Calculated properties

Compound & Space group & Theory & Result \\
\hline
orthorhombic perovskite CdO$_3$Ti & No. 62 & DFT-r2SCAN & Cd-site V$_{zz}$ -5.71 ×10²¹ V/m²; Cd quadrupolar asymmetry parameter η$_Q$ 0.31; Ti-site V$_{zz}$ 0.67 ×10²¹ V/m²; Ti quadrupolar asymmetry parameter η$_Q$ 0.47; magnitude of e²qQ/h at the Ti site 3.99 MHz; highest ν$_{NQR}$(Ti) 0.836 MHz \\
OPS$_3$Tl$_3$ & No. 173 & r2SCAN+rVV10 & magnitude of e²qQ/h at the O site 5.05 MHz; highest ν$_{NQR}$(O) 1.52 MHz; S-site V$_{zz}$ 15.2 ×10²¹ V/m²; S quadrupolar asymmetry parameter η$_Q$ 0.14; magnitude of e²qQ/h at the S site 25.5 MHz; highest ν$_{NQR}$(S) 12.8 MHz \\
PSSc & No. 62 & DFT-r2SCAN & ε$_2$^inter(3 eV) 13; ε$_2$^inter(5 eV) 13 \\
AlAuPdZn & No. 216 & DFT-r2SCAN & volume-normalized absorption cross section of a small nanosphere in water (400–700 nm) 29 μm²/μm³; volume-normalized absorption cross section of a small nanosphere in water (700–1350 nm) 0.75 μm²/μm³ \\